Simulation summary

## hexagonal BiSc$_4$Te$_3$ [P6$_3$/mmc, #194]
r2SCAN+rVV10 results
compression modulus: 69 GPa

## monoclinic Pb$_7$HgTi$_{12}$O$_{32}$ [Cm, #8]
HSE06+D3 results
calculated E$_g$: 2.71 eV

## monoclinic Ca$_2$NdNbO$_6$ (11-2) surface [P2$_1$/c, #14]
r2SCAN results
surface energy: 1.14 J m⁻²

## orthorhombic NdMg$_5$Ni [Cmcm, #63]
PBEsol results
compression modulus: 49 GPa

## orthorhombic SrSc$_2$S$_4$ [Pnma, #62]
HSE06 results
calculated E$_g$: 2.33 eV

## tetragonal Zr$_2$Co$_2$Zn (001) surface [P4/mbm, #127]
r2SCAN results
surface energy: 1.81 J m⁻²

## Ag3NbTe2Se2 [Cmm2]
r2SCAN+rVV10 results
enthalpy of formation: -0.35 eV atom⁻¹

## tetragonal Ag$_3$SnTe$_4$ (001) surface [I-42m, #121]
r2SCAN results
surface energy: 0.28 J m⁻²